First-principles data

orthorhombic Ni1 Sn1 Ti2 (space group Ama2), (100)-oriented surface, t$_{film}$ = 4.6 Å by MACE-MPA-0 (machine-learned potential) => γ$_{surf}$ 1.2 J/m²
monoclinic S2 Se2 Sn1 V1 (space group Pm), ultrathin sheet, N = 2 layers by PBE+D3(BJ) => mean nearest-neighbor separation 2.446 angstrom, distance between the outermost atomic planes 8.761 angstrom, average interlayer spacing 5.722 angstrom